According to DFT (r2SCAN), CaRuIn4 (Cmcm, No. 63) has a plasma frequency ωp of 4.08 eV, an rms electron group velocity at EF of 4.81 ×10⁵ m/s, a figure of merit ρ0λ of 15.2 ×10⁻¹⁶ Ω m², a minimum plasma energy ħω_p of 3.40 eV, a Drude plasma energy (maximum over directions) of 4.87 eV and a product of resistivity and electron mean free path along the most favourable axis of 10.8 ×10⁻¹⁶ Ω m². According to DFT (r2SCAN), Y5IrZn4 (P4/mmm) has a plasma frequency ωp of 4.04 eV, an rms electron group velocity at EF of 4.35 ×10⁵ m/s, a figure of merit ρ0λ of 14.0 ×10⁻¹⁶ Ω m², a minimum plasma energy ħω_p of 3.16 eV, a Drude plasma energy (maximum over directions) of 4.42 eV and a product of resistivity and electron mean free path along the most favourable axis of 12.3 ×10⁻¹⁶ Ω m². At the r2SCAN+rVV10 level, SrSn2Se4 (Cmcm) shows a plasma frequency ωp of 1.48 eV, an rms electron group velocity at EF of 3.15 ×10⁵ m/s, a figure of merit ρ0λ of 77.7 ×10⁻¹⁶ Ω m², a minimum plasma energy ħω_p of 0.72 eV, a Drude plasma energy (maximum over directions) of 1.84 eV and a product of resistivity and electron mean free path along the most favourable axis of 51.1 ×10⁻¹⁶ Ω m². According to DFT (r2SCAN), LaMg2Ge2 (I4/mmm, No. 139) has a plasma frequency ωp of 4.71 eV, an rms electron group velocity at EF of 6.59 ×10⁵ m/s, a figure of merit ρ0λ of 15.4 ×10⁻¹⁶ Ω m², a minimum plasma energy ħω_p of 3.37 eV, a Drude plasma energy (maximum over directions) of 6.62 eV and a product of resistivity and electron mean free path along the most favourable axis of 8.28 ×10⁻¹⁶ Ω m². According to DFT (r2SCAN), ordered Ba0.5Ca0.5ZnIn (P-3m1, No. 164) has a plasma frequency ωp of 3.57 eV, an rms electron group velocity at EF of 6.05 ×10⁵ m/s, a figure of merit ρ0λ of 24.9 ×10⁻¹⁶ Ω m², a minimum plasma energy ħω_p of 3.23 eV, a Drude plasma energy (maximum over directions) of 3.72 eV and a product of resistivity and electron mean free path along the most favourable axis of 23.3 ×10⁻¹⁶ Ω m². According to DFT (r2SCAN), Sc4MgRhCu2 (R-3m, No. 166) has a plasma frequency ωp of 4.09 eV, an rms electron group velocity at EF of 3.97 ×10⁵ m/s, a figure of merit ρ0λ of 12.4 ×10⁻¹⁶ Ω m², a minimum plasma energy ħω_p of 3.61 eV, a Drude plasma energy (maximum over directions) of 4.32 eV and a product of resistivity and electron mean free path along the most favourable axis of 11.1 ×10⁻¹⁶ Ω m². At the DFT (r2SCAN) level, Sc8P3OS4 (R-3m) shows a plasma frequency ωp of 3.74 eV, an rms electron group velocity at EF of 4.85 ×10⁵ m/s, a figure of merit ρ0λ of 18.4 ×10⁻¹⁶ Ω m², a minimum plasma energy ħω_p of 3.27 eV, a Drude plasma energy (maximum over directions) of 3.96 eV and a product of resistivity and electron mean free path along the most favourable axis of 16.7 ×10⁻¹⁶ Ω m². According to DFT (r2SCAN), SrAg4Au (F-43m, No. 216) has a plasma frequency ωp of 4.76 eV, an rms electron group velocity at EF of 6.74 ×10⁵ m/s and a figure of merit ρ0λ of 17.3 ×10⁻¹⁶ Ω m². At the DFT (r2SCAN) level, Au5Ge (C2) shows a plasma frequency ωp of 5.83 eV, an rms electron group velocity at EF of 9.03 ×10⁵ m/s, a figure of merit ρ0λ of 13.7 ×10⁻¹⁶ Ω m², a minimum plasma energy ħω_p of 4.92 eV, a Drude plasma energy (maximum over directions) of 6.31 eV and a product of resistivity and electron mean free path along the most favourable axis of 11.9 ×10⁻¹⁶ Ω m². According to DFT (r2SCAN), Ca8MgAu2 (C2/m, No. 12) has a plasma frequency ωp of 2.58 eV, an rms electron group velocity at EF of 3.56 ×10⁵ m/s, a figure of merit ρ0λ of 28.7 ×10⁻¹⁶ Ω m², a minimum plasma energy ħω_p of 2.32 eV, a Drude plasma energy (maximum over directions) of 2.73 eV and a product of resistivity and electron mean free path along the most favourable axis of 26.6 ×10⁻¹⁶ Ω m². At the DFT (r2SCAN) level, Ce3Al (Pm-3m, No. 221) shows a plasma frequency ωp of 2.81 eV, an rms electron group velocity at EF of 2.23 ×10⁵ m/s, a figure of merit ρ0λ of 18.3 ×10⁻¹⁶ Ω m² and a spin polarization of the current of -57 %. At the DFT (r2SCAN) level, CaScIn4O8 (R3m, No. 160) shows a plasma frequency ωp of 2.30 eV, an rms electron group velocity at EF of 4.76 ×10⁵ m/s, a figure of merit ρ0λ of 45.8 ×10⁻¹⁶ Ω m², a minimum plasma energy ħω_p of 2.28 eV, a Drude plasma energy (maximum over directions) of 2.31 eV and a product of resistivity and electron mean free path along the most favourable axis of 45.4 ×10⁻¹⁶ Ω m². According to DFT (r2SCAN), Sr2ScAg3Sn4 (P-4m2, No. 115) has a plasma frequency ωp of 3.71 eV, an rms electron group velocity at EF of 6.24 ×10⁵ m/s, a figure of merit ρ0λ of 25.3 ×10⁻¹⁶ Ω m², a minimum plasma energy ħω_p of 0.98 eV, a Drude plasma energy (maximum over directions) of 4.49 eV and a product of resistivity and electron mean free path along the most favourable axis of 17.6 ×10⁻¹⁶ Ω m². According to DFT (r2SCAN), Rh5Zn3 (Cmmm, No. 65) has a plasma frequency ωp of 3.56 eV, an rms electron group velocity at EF of 2.78 ×10⁵ m/s, a figure of merit ρ0λ of 12.0 ×10⁻¹⁶ Ω m², a minimum plasma energy ħω_p of 3.23 eV, a Drude plasma energy (maximum over directions) of 3.97 eV and a product of resistivity and electron mean free path along the most favourable axis of 9.86 ×10⁻¹⁶ Ω m². At the DFT (r2SCAN) level, Y2Ni2Sn (Immm, No. 71) shows a plasma frequency ωp of 3.61 eV, an rms electron group velocity at EF of 3.88 ×10⁵ m/s, a figure of merit ρ0λ of 15.9 ×10⁻¹⁶ Ω m², a minimum plasma energy ħω_p of 2.91 eV, a Drude plasma energy (maximum over directions) of 4.04 eV and a product of resistivity and electron mean free path along the most favourable axis of 13.8 ×10⁻¹⁶ Ω m². According to DFT (r2SCAN), Ca5Ni6Ge6 (Im-3m, No. 229) has a plasma frequency ωp of 3.57 eV, an rms electron group velocity at EF of 4.93 ×10⁵ m/s and a figure of merit ρ0λ of 20.2 ×10⁻¹⁶ Ω m².